Calculated properties

With r2SCAN, we obtain for oxygen vacancy containing a single hydrogen atom, amorphous InGaZnO4, 270 K/ps cooling (H bound to In/Zn at 1.78/1.80 Å, q = +1, no O closer to H than the one at 2.55 Å) (remark: a learned potential made the glass; this method's wavenumbers just missed their lab check) a wavenumber of the stiffest harmonic H mode of 1699 1/cm and a q_Bader(H) of -0.40 e.